HSE06+D3(BJ) gives orthorhombic Cu-Bi compound CuBi (Pmma, #51) a DOS near EF (about ±0.2 eV) of 0.264 states/eV per atom.
r2SCAN gives the (101) surface of Sr2YCu3O6 (P4/mmm) (10.7 Å film) (remark: doubtful) a DOS near EF (about ±0.2 eV) of 0.266 states/eV per atom.
PBEsol predicts that SrMgLaIn (P4mm) has a DOS near EF (about ±0.2 eV) of 0.794 states/eV per atom, a mean carrier speed at the Fermi energy of 2.944 10⁵ m/s, a Voigt–Reuss–Hill shear modulus of 16.85 GPa, a Young's modulus E in the Hill approximation of 43.21 GPa, an elastic stiffness coefficient c11 of 43.65 GPa and an elastic stiffness coefficient c12 of 26.44 GPa.
HSE06 gives cubic Nb-Mo compound NbMo (Fd-3m, #227) a DOS near EF (about ±0.2 eV) of 0.558 states/eV per atom and a mean carrier speed at the Fermi energy of 8.592 10⁵ m/s.
TASK gives tetragonal gold tin antimonide (AuSnSb2) (I-42d, #122) a DOS near EF (about ±0.2 eV) of 0.471 states/eV per atom.
r2SCAN predicts that the (100) surface of Mg2Au2Ag3 (C2/m) (4.4 Å film) has a DOS near EF (about ±0.2 eV) of 0.305 states/eV per atom.
WC gives the (110) surface of tetragonal La-Ag-Cu compound La2AgCu (P4/mmm, #123) (10.5 Å thick film) (remark: doubtful) a DOS near EF (about ±0.2 eV) of 1.138 states/eV per atom.
HISS+SOC gives a (100) film of BaNi2Si (about 10 Å thick) a DOS near EF (about ±0.2 eV) of 0.368 states/eV per atom.
optPBE-vdW gives the (10-10) surface of Co5Pd (P-3m1) (8.8 Å film) a DOS near EF (about ±0.2 eV) of 1.164 states/eV per atom, an electron spin polarization in an energy window around EF of -74.03 % and a highest spin moment of any atom of 1.921 μB.
N12 gives the (110) surface of tetragonal Sc-Rh-Sn compound Sc5Rh4Sn (P4/mmm, #123) (8.9 Å thick film) a DOS near EF (about ±0.2 eV) of 0.777 states/eV per atom.
r2SCAN predicts that the (10-10) surface of Mg5Bi (P-62m) (9.6 Å film) (remark: doubtful) has a DOS near EF (about ±0.2 eV) of 0.553 states/eV per atom.
PBEsol gives the (0001) surface of hexagonal Mn-Ni compound MnNi3 (P63/mmc, #194) (6.1 Å thick film) (remark: doubtful) a DOS near EF (about ±0.2 eV) of 1.458 states/eV per atom and an electron spin polarization in an energy window around EF of -30.81 %.
PBEsol predicts that a (110) film of ZrTaRu (about 11 Å thick, with Rh for the outermost Ru) has a DOS near EF (about ±0.2 eV) of 0.871 states/eV per atom.
PBEsol predicts that the (001) surface of monoclinic rubidium manganese copper telluride (Rb2MnCu2Te4) (C2/m, #12) (9.6 Å thick film) has a DOS near EF (about ±0.2 eV) of 0.357 states/eV per atom, an electron spin polarization in an energy window around EF of 60.85 % and a highest spin moment of any atom of 3.615 μB.
PBEsol predicts that the (110) surface of Ta2WMo (P4/mmm) (4.5 Å film) has a DOS near EF (about ±0.2 eV) of 1.271 states/eV per atom.
PBEsol predicts that the (0001) surface of D019 Co3Mo (4.0 Å thick film) has a DOS near EF (about ±0.2 eV) of 1.280 states/eV per atom, an electron spin polarization in an energy window around EF of -53.53 % and a highest spin moment of any atom of 0.791 μB.